* intergranular diffusion of Mn along the Σ5 (310)[001] symmetrical tilt boundary in fcc Cu: GGA-PBEsol (remark: the same calculation in r2SCAN missed its lab check) E(substitutional Mn) − E(most stable Mn state there) 0.00 eV, energy of the Mn_Cu–V_Cu pair relative to the most stable Mn state there 0.76 eV, ΔE_int for Mn (interstitial or interstitialcy, relative to the most stable Mn state there) 0.29 eV